Formula	Symmetry	System	Method	Result
AsK4Li2P	Amm2	(001) plane strained biaxially by -1.5%	PBE	distance from lithium to the furthest atom in its first coordination sphere 2.489 Å; strain perpendicular to the (001) plane 1.087 %
AlAs2Li3Mo2O14	P-1	[001] axis strained uniaxially by +1.2%	PBE	distance from lithium to the furthest atom in its first coordination sphere 2.394 Å; ⟨ε⊥⟩ -0.242 %